With ωB97M-V//PBE0-D3(BJ), we obtain for the gas-phase reaction AsH2(OMe) → AsH + MeOH (remark: not checked against measurements) a ΔH_298K for the reaction of 132.5 kJ/mol, a reaction Gibbs energy, ΔrG, at T = 298 K and p = 1 bar of 88 kJ/mol, a reaction Gibbs energy, ΔrG, at T = 500 K and p = 1 bar of 57 kJ/mol and a reaction Gibbs energy, ΔrG, at T = 700 K and p = 1 bar of 27 kJ/mol. With r2SCAN+rVV10//PBE0-D3(BJ), we obtain for the gas-phase reaction CH3C(CH2)NC(CH3)NC(CH3)CH3 → CH3C(CH2)NCNC(CH3)CH3 + CH3 (remark: not checked against measurements) a ΔH_298K of reaction of 295.9 kJ/mol.